Simulation summary

LDA predicts that CdScInSe4 (P222) has an aggregate shear-wave velocity V_S of 1.597 km/s and a Debye temperature from elastic wave velocities of 177.6 K.